Simulation summary

hybrid DFT (HSE06) run on Cd3SeTe2 (space group Cm), As substituting for Te (site 3 of 4), 1 in 12 finished: calculated widest gap near the Fermi level = 1.160 eV, calculated gap between filled and empty levels = 0.000 eV
HISS run on Ti3PtSi4 (space group Pm), neutral Ti vacancy (site 2 of 3), 32-atom cell finished: density of states within about 0.4 eV of the Fermi level = 0.364 states/eV per atom
optB88-vdW run on Sc3GaCN (space group P-3m1) finished: density of states within about 0.4 eV of the Fermi level = 0.597 states/eV per atom
r2SCAN+D3(BJ)-ATM run on germanium diarsenide (GeAs2) (space group Pbam), nanosheet, thickness 1 layer finished: cleavage energy = 0.31 J/m²